Simulation summary

Task: estimate the DFT (PBEsol) result for a B atom occupying a Si lattice site (BSi) in SnGeSi (space group No. 164) (1 in 8).
Answer: substitutional energy 1.25 eV

Q: What does PET-OMAD-S (machine-learned potential) give for a Mg atom occupying a Ga lattice site (MgGa) in In₂GaAs₂Sb (space group No. 156) (1 in 4)?
A: The substitutional energy is -0.35 eV.

Q: What does DFT (PBE) give for a Li atom occupying a Zn lattice site (LiZn) in zinc telluride (space group No. 216) (1 in 16)?
A: The substitutional energy is -0.13 eV.

Task: estimate the MACE-MPA-0 (machine-learned potential) result for K substituting for Ba in BaSr (space group Pm-3m) (1 in 16).
Answer: substitutional energy 0.34 eV

Q: What does DFT (PBE) give for a Ga atom occupying a Mg lattice site (Ga_Mg) in MgVAs₂ (space group No. 194) (1 in 8)?
A: The substitutional energy is 1.06 eV.

Q: What does PET-OMat-S (machine-learned potential) give for a Cu atom occupying a Mn lattice site (CuMn) in MgMn (space group No. 221) (1 in 16)?
A: The substitutional energy is -0.55 eV.

Task: estimate the r2SCAN+rVV10 result for a N atom occupying an O lattice site (N_O) (site 1 of 3) in thortveitite-type cadmium pyrovanadate (1 in 21) (remark: doubtful: it includes the strain energy of another functional's geometry).
Answer: substitutional energy 4.84 eV

Task: estimate the SevenNet-l3i5 (machine-learned potential) result for a Si atom occupying a Sb lattice site (SiSb) (next to 1 Ga and 3 In) in ordered In₀.₂Ga₀.₆Al₀.₂Sb (space group No. 8) (1 in 15).
Answer: substitutional energy 0.47 eV

Q: What does PET-OMat-S (machine-learned potential) give for an As atom occupying a Si lattice site (AsSi) (site 3 of 4) in ordered Sn₀.₂Ge₀.₄Si₀.₄ (space group No. 8) (1 in 12)?
A: The substitutional energy is 0.08 eV.

Q: What does PET-MAD-S 1.6 (machine-learned potential) give for an As atom occupying a C lattice site (AsC) (site 2 of 2) in Si₂CGe (space group No. 156) (1 in 8)?
A: The substitutional energy is 0.16 eV.

Task: estimate the DFT (r2SCAN) result for an In atom occupying a Sr lattice site (InSr) in fluorite-type strontium fluoride (1 in 8).
Answer: substitutional energy 6.38 eV

Q: What does DFT (PBEsol) give for B substituting for C (site 2 of 2) in Zr5Al2C3 (space group C2/m) (1 in 9)?
A: The substitutional energy is 1.30 eV.

Q: What does SevenNet-0+D3(BJ) (machine-learned potential) give for a Ga atom occupying a Sn lattice site (GaSn) in ZrSnSe₄ (space group No. 164) (1 in 4)?
A: The substitutional energy is 0.01 eV.

Q: What does PET-OMat-S (machine-learned potential) give for a Sb atom occupying a Pt lattice site (SbPt) (site 4 of 4) in ordered PtS₀.₇₅Se₁.₂₅ (space group No. 156) (1 in 12) (remark: doubtful: it includes the strain energy of another functional's geometry)?
A: The substitutional energy is 0.93 eV.

Q: What does DFT (LDA) give for a Bi atom occupying a Mo lattice site (BiMo) (site 1 of 3) in NbMo₃S₈ (space group No. 25) (1 in 6) (remark: doubtful: it includes the strain energy of another functional's geometry)?
A: The substitutional energy is 6.17 eV.

Q: What does DFT (PBEsol) give for Ga substituting for Ge (site 1 of 4) in Sn3Ge4SeTe6 (space group Cm) (1 in 12) (remark: doubtful)?
A: The substitutional energy is -0.08 eV.

Task: estimate the PET-OMat-S (machine-learned potential) result for Bi substituting for Ge in Si2GeSn (space group P3m1) (1 in 9).
Answer: substitutional energy 1.16 eV

Task: estimate the DFT (PBE) result for Zn substituting for Cd in CdSiO3 (space group R32) (1 in 8).
Answer: substitutional energy -1.17 eV

Task: estimate the LAK result for In substituting for Si in 3C-SiC (space group F-43m) (1 in 16) (remark: doubtful: it includes the strain energy of another functional's geometry).
Answer: substitutional energy 4.52 eV

Task: estimate the DFT (PBEsol) result for a Sn atom occupying a Sb lattice site (SnSb) (site 3 of 4) in Al₃AsSb₂ (space group No. 156) (1 in 12).
Answer: substitutional energy 0.93 eV

Q: What does DFT (PBEsol) give for a N atom occupying an O lattice site (NO) (next to 2 Nb and 1 Ru) in RuNbO₄ (space group No. 65) (1 in 16)?
A: The substitutional energy is 2.67 eV.

Task: estimate the PET-OMat-S (machine-learned potential) result for a Bi atom occupying a Pd lattice site (BiPd) in potassium tetrachloropalladate (space group No. 123) (1 in 4).
Answer: substitutional energy -0.48 eV

Q: What does SevenNet-l3i5 (machine-learned potential) give for F substituting for C in a sheet of C (under +3.2% of biaxial strain in its plane, 1 in 32)?
A: The substitutional energy is 4.03 eV.

Q: What does DFT (r2SCAN) give for an O atom occupying a N lattice site (ON) in yttrium mononitride (space group No. 194) (1 in 24)?
A: The substitutional energy is -2.85 eV.

Q: What does PBE+D3(BJ) give for P substituting for S in TaWSSe3 (space group P3m1) (1 in 4)?
A: The substitutional energy is 2.00 eV.

Q: What does DFT (PBE) give for a Ge atom occupying an Al lattice site (GeAl) (site 2 of 2) in ordered Al₀.₄Ga₀.₆As (space group No. 8) (1 in 6) (remark: doubtful)?
A: The substitutional energy is 1.44 eV.

Task: estimate the DFT (PBE) result for a Rh atom occupying a Ru lattice site (RhRu) (next to 3 Ge, 6 Ru and 4 Si) in ordered RuGe₀.₅Si₀.₅ (space group No. 4) (1 in 16).
Answer: substitutional energy -0.20 eV

Task: estimate the vdW-DF-cx result for a Se atom occupying an As lattice site (SeAs) (site 4 of 4) in ordered In₀.₄Al₀.₆As₀.₈Sb₀.₂ (space group No. 8) (1 in 12) (remark: doubtful: it includes the strain energy of another functional's geometry).
Answer: substitutional energy 0.27 eV

Q: What does DFT (PBEsol) give for a Sb atom occupying a Ni lattice site (SbNi) in nickel(II) oxide (space group No. 166) (1 in 14)?
A: The substitutional energy is 1.31 eV.

Q: What does PBE+D3(BJ) give for a C atom occupying a N lattice site (CN) (site 2 of 2) in β-tin(IV) nitride (1 in 16) (remark: doubtful: it includes the strain energy of another functional's geometry)?
A: The substitutional energy is 2.66 eV.

Q: What does DFT (PBE) give for a Zn atom occupying a Pd lattice site (ZnPd) in IrPdGe (space group No. 129) (1 in 8) (remark: doubtful: it includes the strain energy of another functional's geometry)?
A: The substitutional energy is -0.44 eV.

Task: estimate the PW91 result for V substituting for Mo in MoWO6 (space group P4mm) (1 in 4).
Answer: substitutional energy 0.41 eV